DFT results

r2SCAN on r2SCAN+rVV10 geometries predicts that a Hf atom (in C6H18HfN3; bonded to 3 N, and to 3 Pt of the surface) of the adsorbed product of the step Hf(NMe2)4 → Hf(NMe2)3* + NMe2* on bare Pt(111) slab (coverage 0.94 per nm²) (remark: the program warned about the relaxation's electronic state; the product may have lower forms) has a ground-state Bader charge of Hf of 2.22 e, an atoms-in-molecules (AIM) charge on Hf with the core vacancy present and its charge counted of 2.11 e and an increase in the adsorbate's Bader electron population with the core hole (an overestimate of the charge transfer) of 0.87.
rev-vdW-DF2 predicts that COOH on CO/Mo(110) at a precoverage of 10.7 CO/nm² (1.12 nm² cell) has a smallest bond length between O of the adsorbate and Mo of the surface of 2.17 Å, a smallest bond length between C of the adsorbate and Mo of the surface of 2.19 Å, a max. O-C bond length (adsorbate) of 1.38 Å and an O–H bond distance in the adsorbate of 0.98 Å.
HSE06-D3(BJ)//r2SCAN+rVV10 predicts that the ligand transfer O* + CF4 → O-CF3* + F*, which hands F to a top Sn atom (originally bonded to 5 O) on SnO2 (rutile, P4₂/mnm, clean (110) surface) (1.29 nm² cell) (remark: not checked against measurements; sensitive to the slab's thickness) has a reactant adsorption energy before reaction (negative means binding) of -0.32 eV and a reaction energy with the separated reactants as the zero of energy of -1.91 eV.
r2SCAN+rVV10 gives a Sb atom (in C4H10O2Sb; bonded to 2 O, and to O of the surface) of the adsorbed product of the step O-H* + Sb(OEt)3 → O-Sb(OEt)2* + EtOH on α-cristobalite SiO2(101) with 4.9 single silanols per nm² (coverage 0.61 per nm²) (remark: the product may have lower forms) a Sb-O bond length (min) of 1.94 Å, a longest Sb–O bond length of 1.98 Å, a Sb(adsorbate)-O(surface) bond distance of 1.95 Å and a z − z(top heavy atom of the adsorbate-free surface) of 1.4 Å.
LDA on r2SCAN+rVV10 geometries gives a shorted Hf0.5Zr0.5O2 FeCAP (Pca21 phase, (001) orientation) with RuAl(110) on both sides (8 cation planes thick, ordered alloy, CsCl-type RuAl strained to fit the film, abrupt single-domain model, polarization counted from cubic fluorite, with 1/2 O added for each outermost cation at its top interface, polarized toward the top interface) (remark: the same calculation in HSE06 missed its lab check) a φBn at the interface where P points from the electrode into the film of 1.31 eV, an electron Schottky barrier height with polarization pointing toward the interface of 1.38 eV, a hole barrier height for polarization directed away from the interface of 2.68 eV and a hole barrier Φh at the interface with positive bound polarization charge of 2.61 eV.
PBE0-D3(BJ)//ωB97X-D3(BJ) predicts that the gas-phase dissociation CoCp(chd) → Co(chd) + Cp (chd: 1,3-cyclohexadiene) (remark: not checked against measurements; the double hybrid and the other functionals disagree; a ground state's spin is unsure) has a BDE at 0 K of 4.00 eV.
HSE06 on r2SCAN geometries predicts that an O atom (bonded to 4 Zn at 1.94 to 2.06 Å) in amorphous oxide of In and Zn in the atomic ratio 1:5 (defect-free, quenched sample 4) (remark: such values missed their lab check; a learned potential made the glass) has a C_Q(¹⁷O) of -1.68 MHz.
RPBE//rev-vdW-DF2 predicts that the reaction AlH(N(CH3)2)2* → AlH(N(CH3)2)* + N(CH3)2* on Al-terminated Ni2Al3(10-11) has an activation barrier relative to the adsorbed reactant of 0.69 eV and a transition-state energy referenced to the vapour-phase reactant of -1.15 eV.